Simulation summary

We ran HSE06 on In3SrBa2Ge3H3 (R3) (in the unit cell of Ba2SrIn3Sn3H3) and found that its computed energy band gap is 0.38 eV. When AlAgPdHf (F-43m) is calculated with MACE-MPA-0 (machine-learned potential), the cell volume per atom is 17.3 A^3/atom. When Ba6MgAg (I4/mmm) is calculated with PBEsol, the average DOS within approximately ±0.2 eV of the Fermi level is 1.312 states/eV per atom, the Voigt–Reuss–Hill shear modulus is 8.53 GPa, the Hill Young's modulus EH is 20.87 GPa, the stiffness matrix element C11 is 22.88 GPa, the stiffness matrix element C12 is 9.01 GPa and the stiffness matrix element C13 is 7.50 GPa. We ran PET-OMAD-S (machine-learned potential) on GaNb2C MAX phase (+0.5% [0001] uniaxial strain) and found that its total energy per atom referenced to zero strain is 0.192 meV/atom and its uniaxial stress (tension positive) is 0.907 GPa.